Calculated properties

| formula | case | theory | remark | mean nearest-neighbor distance of Pb [Å] | shortest nearest-neighbor distance of Pb [Å] | longest nearest-neighbor distance of Pb [Å] | displacement of Pb from the lattice site [Å] | mean nearest-neighbor distance of the replaced atom in the undoped host [Å] | mean linear lattice strain if the cell were freed [%] |
|---|---|---|---|---|---|---|---|---|---|
| Pb-doped Si3Ge (P-4m2, 1.04% of Si sites substituted, 3.8×10²⁰ cm⁻³) | chemically ordered alloy, neutral supercell dopants, site coordinated by 2 Si + 2 Ge, host r2SCAN lattice constants, mm2 site symmetry | r²SCAN | not checked against measurements; another form is close in energy, and other methods may prefer it | 2.592 | 2.575 | 2.609 | 0.00 | 2.379 | 0.192 |